Simulation summary

Compound & Symmetry & Case & experimental value & Method & Remark & Result \\
\hline
half-Heusler LiMgP & F$\bar{4}$3m, no. 216 & uniaxial strain ε = +0.5% along [110] & - & GW (G0W0@PBE) & - & calculated E$_{g}$ (direct) 3.438 eV \\
V6CoNi & Pm-3 & +2% uniaxial strain along [001] & - & PBEsol & - & cell volume per atom 12.3 Å³ per atom \\
Mg$_{2}$CdZnO$_{4}$ & P4/mmm, no. 123 & - & - & PBEsol & - & elastic tensor component C$_{33}$ 255.7 GPa; elastic tensor component C$_{44}$ 86.78 GPa; ν$_{H}$ 0.285; polycrystalline longitudinal sound velocity 6.876 km/s; v$_{t}$ (polycrystal) 3.767 km/s; elastic-constant Debye temperature T$_{D}$ 568.2 K \\
InGa3Al3Sb7 & Cm & - & - & PBE & doubtful: it includes the strain energy of another functional's geometry & ΔE$_{f}$ -0.16 eV per atom \\
GeHf$_{3}$O$_{8}$ & P$\bar{4}$m2, no. 115 & - & - & PBE & doubtful: it includes the strain energy of another functional's geometry & ΔE$_{f}$ -2.90 eV per atom \\
Li$_{2}$HfWO$_{6}$ & R3, no. 146 & uniaxial strain ε = +3.6% along [0001] & - & SevenNet-0 (machine-learned potential) & - & strain energy 7.236 meV/atom; longitudinal stress in uniaxial tension (+) or compression (−) 5.921 GPa \\
14H-SiC & P3m1, no. 156 & +1.5% equibiaxial strain in (10$\bar{1}$0), other strain components zero & unstrained SiC (phase not stated): band gap 2.3 eV (298 K, one of two polymorphs) & GLLB-SC & - & calculated electronic band gap 2.92 eV \\
ZnLa2O4 & I4/mmm & - & - & MACE-MPA-0 (machine-learned potential) & - & cell volume per atom 14.0 Å³ per atom \\
RhAl$_{3}$ & Pm$\bar{3}$m, no. 221 & - & - & PBEsol & - & cell volume per atom 14.3 Å³ per atom \\
TiNb$_{4}$Ru$_{5}$ & P4/mmm, no. 123 & shear strain of +1.8% between the [001] and [100] directions & - & WC & - & electronic density of states near the Fermi level (within about 0.2 eV) 1.031 states/eV per atom \\
Sc$_{5}$AlN$_{6}$ & P31m, no. 157 & with the lattice vectors of Ga$_{5}$AlN$_{6}$ & - & PBE & - & m$_{h}$* (harmonic average over directions) 1.932 m_0 \\
Al$_{2}$PAs & R3m, no. 160 & - & - & r²SCAN & - & cell volume per atom 21.6 Å³ per atom \\
Li$_{2}$TiWO$_{6}$ & R3, no. 146 & uniaxial strain ε = -0.75% along [0001] & - & PBE & - & a-axis length 5.120 Å; c-axis length 13.61 Å; D$_{calc}$ 5.508 g/cc; average nearest-neighbor distance 1.891 Å; distance from lithium to the closest atom in its first coordination shell 2.052 Å; distance from Li to its farthest first-shell neighbor 2.274 Å \\
Mg$_{2}$Cd$_{2}$S$_{3}$Se & Cmmm, no. 65 & +2% equibiaxial strain in (010), other strain components zero & - & RPBE & - & calculated E$_{g}$ (direct) 0.196 eV \\
alpha-NiS & P63/mmc & - & - & r²SCAN & - & electronic density of states near the Fermi level (within about 0.2 eV) 0.637 states/eV per atom \\
VPt$_{2}$Se$_{6}$ & C2/m, no. 12 & - & - & PBE+D3(BJ) & - & a-axis length 19.06 Å; b 3.658 Å; c-axis length 5.173 Å; D$_{calc}$ 8.424 g/cc; average nearest-neighbor distance 2.515 Å; interaxial angle β in the conventional cell 90.29 ° \\